First-principles data

## MnAuSn2 [P-3m1]
r2SCAN results
DOS at E_F with SOC: 0.36 per eV per atom

## Ta8VGa2 [C2/m]
r2SCAN results
DOS at E_F with SOC: 0.81 per eV per atom

## rhombohedral Ga2Au2Ni3 [R-3m, no. 166]
r2SCAN results
DOS at E_F with SOC: 0.55 per eV per atom

## cubic Cr4GaCuTe8 [F-43m, no. 216]
r2SCAN+rVV10 results
DOS at E_F with SOC: 0.11 per eV per atom

## La6Ge3TeS2 [C2/m]
r2SCAN+rVV10 results
DOS at E_F with SOC: 0.16 per eV per atom

## triclinic Ir3Co4 [P-1, no. 2]
r2SCAN results
DOS at E_F with SOC: 1.00 per eV per atom
cohesive energy E_c including the spin-orbit interaction: 5.31 eV per atom

## PdPt2Ga2 [R-3m]
r2SCAN results
DOS at E_F with SOC: 0.21 per eV per atom

## NbCo4Pt [F-43m]
r2SCAN results
DOS at E_F with SOC: 0.98 per eV per atom
cohesive energy E_c including the spin-orbit interaction: 5.21 eV per atom

## tetragonal PtFe2Mo [I-4m2, no. 119]
r2SCAN results
DOS at E_F with SOC: 0.68 per eV per atom

## Mg2Zr3TaN6 [C2/m]
r2SCAN results
DOS at E_F with SOC: 0.28 per eV per atom
cohesive energy E_c including the spin-orbit interaction: 6.30 eV per atom

## monoclinic IrCoLa [C2/m, no. 12]
r2SCAN results
DOS at E_F with SOC: 0.52 per eV per atom
cohesive energy E_c including the spin-orbit interaction: 5.37 eV per atom

## tetragonal Sn3Y5 [I4/mcm, no. 140]
r2SCAN results
DOS at E_F with SOC: 0.52 per eV per atom

## orthorhombic Ba2GeTe5 [Pnma, no. 62]
r2SCAN+rVV10 results
DOS at E_F with SOC: 0.15 per eV per atom

## cubic IrFe2Ge [F-43m, no. 216]
r2SCAN results
DOS at E_F with SOC: 0.51 per eV per atom

## orthorhombic Co2TaHf [Cmcm, no. 63]
r2SCAN results
DOS at E_F with SOC: 0.56 per eV per atom
cohesive energy E_c including the spin-orbit interaction: 5.99 eV per atom

## monoclinic La4Sb2AsP [P2/m, no. 10]
r2SCAN+rVV10 results
DOS at E_F with SOC: 0.07 per eV per atom

## tetragonal ordered Hf0.5Ti0.5Au [P4mm, no. 99]
r2SCAN results
DOS at E_F with SOC: 0.49 per eV per atom

## hexagonal AuY4C2Sb [P-6m2, no. 187]
r2SCAN results
DOS at E_F with SOC: 0.44 per eV per atom

## tetragonal Pt2Zr2Ca [I4/mmm, no. 139]
r2SCAN results
DOS at E_F with SOC: 0.45 per eV per atom
cohesive energy E_c including the spin-orbit interaction: 5.63 eV per atom

## tetragonal Al2AuTi3 [P4/mmm, no. 123]
r2SCAN results
DOS at E_F with SOC: 0.60 per eV per atom

## cubic Pu3NpS4 [Pm-3m, no. 221]
r2SCAN results
DOS at E_F with SOC: 0.83 per eV per atom

## monoclinic ZnIr2Ni8 [C2/m, no. 12]
r2SCAN results
DOS at E_F with SOC: 0.99 per eV per atom
cohesive energy E_c including the spin-orbit interaction: 4.65 eV per atom

## orthorhombic RuMnBi2O8 [Cmmm, no. 65]
r2SCAN+U results
DOS at E_F with SOC: 0.16 per eV per atom

## hexagonal TiZrHf [P-6m2, no. 187]
r2SCAN results
DOS at E_F with SOC: 0.84 per eV per atom
cohesive energy E_c including the spin-orbit interaction: 5.40 eV per atom